At the LDA level, tetragonal PtAg in #123 (remark: doubtful) shows a near-Fermi-level density of states (DOS, window half-width ≈ 0.4 eV) of 0.693 states/eV per atom.
According to PBE+D3(BJ), a neutral Se-on-Te antisite (site 3 of 3) in Sb4Se3Te3 in P1 (30-atom cell, from the pure elements) (remark: doubtful: it includes the strain energy of another functional's geometry) has a formation energy E_f of 0.0 eV.